At the HSE06 level, an As-for-Se substitution in Cd2HgS2Se in Imm2 (1 in every 5 substituted) (remark: doubtful: it includes the strain energy of another functional's geometry) shows a substitution energy of 2.05 eV.
According to HSE06, intermetallic NbVNi6 in P-6m2 has a bulk modulus of 232 GPa.
At the r²SCAN level, the intermetallic Nb3Rh7 (100) surface in C2/m (t_film = 20.6 Å) shows a work function of 4.00 eV.
Experimentally, NiMn (L1_0, P4/mmm) has a band gap of 0 eV (a metal, no gap). At the AM05 level, B2 NiMn shows a calculated band gap of 0.00 eV.
At the PBEsol level, a neutral Pt-on-Mg antisite (site 1 of 2) in Mg3Pt12Ge in P4/mmm (32-atom cell) shows a density of states within about 0.4 eV of the Fermi level of 0.753 states/eV per atom.
According to EV93, a H-for-O substitution (3-fold site) in NaNiAsO4 in R-3 (1 in every 24 substituted) has a net spin moment of the cell of 11 μB and a largest spin moment on one atom of 1.620 μB.
According to LDA, the MgCdSSe (11-20) surface in P3m1 (t_film = 10.4 Å) has an ionization potential of 6.31 eV.
At the r²SCAN level, neutral Ru on the Rh site (next to 2 Pt, 4 Rh and 6 Ru) in intermetallic Ru5Rh4Pt in Pm (calculated in a cell of 40 atoms) shows a mean outward shift of the defect site's first shell of neighbours of -0.012 Å and a largest shift of a host atom of 0.014 Å.
According to HSE06, the intermetallic FeZn (110) surface in P4/mmm (t_film = 7.1 Å) (remark: doubtful: the cells may be in different spin or electronic states, so their differences needn't come from the stated change) has a density of states within about 0.2 eV of the Fermi level of 0.343 states/eV per atom, a spin polarisation near the Fermi level of -22.47 % and a largest spin moment on one atom of 3.163 μB.
According to r²SCAN, In4Ga4N7As in Pm has a formation energy of -0.16 eV/atom.
At the r²SCAN level, AlB2P3 in Pmm2 shows a lattice constant a of 3.392 Å, a lattice constant b of 10.33 Å and a lattice constant c of 4.949 Å.
At the PET-MAD-S 1.6 (machine-learned potential) level, Sb substituting for Si (site 4 of 4) in Hf2PdNiSi4 in Pm (1 in 16) shows a substitution energy of 0.57 eV.
According to HSE06, neutral O at an interstitial site in intermetallic La6RhZn2 in P-62m (calculated in a cell of 27 atoms) has a density of states within about 0.4 eV of the Fermi level of 0.888 states/eV per atom.
At the HSE06+D3 level, a sheet of La2GeI2 in R-3m (1 monolayer) shows an electron affinity of 4.40 eV.
At the r²SCAN level, a Mn-for-Fe substitution in Cr3Fe3GeAs2 in P31m (1 in every 9 substituted) shows a density of states within about 0.4 eV of the Fermi level of 0.952 states/eV per atom, a spin polarisation near the Fermi level of -6.47 %, a net spin moment of the cell of 42.08 μB and a largest spin moment on one atom of 2.872 μB.
At the WC level, the (11-20) surface of InAlAsSb in P3m1 (8.6 Å film) shows a calculated band gap of 1.17 eV.
According to HISS, a Sn-for-Se substitution (site 1 of 2) in beta-selenium dioxide in Pmc21 (1 in every 16 substituted) has a calculated widest gap near the Fermi level of 4.885 eV and a calculated gap between filled and empty levels of 4.885 eV.
At the LDA level, the intermetallic MgAuIn (110) surface in F-43m (t_film = 11.4 Å) (remark: doubtful: it includes the strain energy of another functional's geometry) shows a surface energy of 1.06 J/m2.
At the PBEsol level, a (101)-oriented surface of Nb4NiAs (niobium nickel arsenide) in P4/mcc (t_film = 3.9 Å) shows a calculated band gap of 0.00 eV.
At the PBEsol level, the (101) surface of ScTi2Ga4 in I4/mmm (4.2 Å film) shows a surface energy of 1.65 J/m2.
At the r²SCAN level, Ag2CuAsSe4 in C2 shows a volume of 24.3 Å³/atom.
At the optPBE-vdW level, an In-for-Fe substitution (next to 4 Fe and 4 Ge) in Fe3Ge (iron germanide) in Fm-3m (dopant: In, 16.7%) shows a density of states within about 0.4 eV of the Fermi level of 0.970 states/eV per atom, a spin polarisation near the Fermi level of -48.25 %, a net spin moment of the cell of 10.11 μB and a largest spin moment on one atom of 2.271 μB.
According to MS-PBEl, a Zr-for-Pb substitution in clausthalite (lead selenide) (1 in every 16 substituted) (remark: doubtful: it includes the strain energy of another functional's geometry) has a substitution energy of -0.68 eV.
According to SOGGA, the intermetallic Ca3La4 (101) surface in I4/mmm (t_film = 3.7 Å) (remark: doubtful: the cells may differ in a second way, such as a distortion that only some of them made, so their differences needn't come from the stated change) has a density of states within about 0.2 eV of the Fermi level of 1.878 states/eV per atom.